[PBEsol] Cu2NiCo2 (space group R3m, #160), under biaxial strain of -0.5% in the (0001) plane: ε⊥ (normal to the (0001) plane) = 0.304 %
[rev-vdW-DF2] SnGe4STe4 (space group R3m), +1.6% biaxial strain in the (0001) plane: ε⊥ (normal to the (0001) plane) = -1.645 %